Computed values

crystal; symmetry; case; theory; remark; formation energy [eV]
CuIn5S4Se4; P-42m; neutral In vacancy (next to 2 S and 2 Se), 28-atom cell, from the pure elements; r²SCAN+D3(BJ)-ATM; doubtful: it includes the strain energy of another functional's geometry; 4.10
tetragonal Al2Ag2Ba; P4/nmm; neutral Ag-site vacancy (V_{Ag}) (4-fold site), 30-atom host supercell, chemical potentials taken from the elemental phases; r2SCAN; -; 0.26
tetragonal PdIr3Ca2Ge4; P-4m2; neutral B in an interstitial position (B_{i}), 30-atom host supercell, chemical potentials taken from the elemental phases; HSE06; doubtful: it includes the strain energy of another functional's geometry; 1.23
tetragonal SnIn2Mg9; P4/mmm; neutral Mg-site vacancy (V_{Mg}) (site 2 of 4), 24-atom host supercell, chemical potentials taken from the elemental phases; r2SCAN; -; 0.85
cubic Zn4RhSc; F-43m; neutral Zn-on-Rh antisite defect (Zn_{Rh}), 24-atom host supercell, chemical potentials taken from the elemental phases; optB86b-vdW; doubtful: it includes the strain energy of another functional's geometry; 2.80
monoclinic MgBaSiS4; P2_1/m; neutral S-site vacancy (V_{S}) (site 1 of 3), 28-atom host supercell, chemical potentials taken from the elemental phases; r2SCAN; -; 2.53
Ca2IrAgC; P4/mmm; neutral Ir vacancy, 30-atom cell, from the pure elements; PBEsol; -; 3.77
orthorhombic Ru6NbHf5; Immm; neutral Hf-site vacancy (V_{Hf}) (site 2 of 3), 24-atom host supercell, chemical potentials taken from the elemental phases; r²SCAN+SOC; doubtful: it includes the strain energy of another functional's geometry; 3.50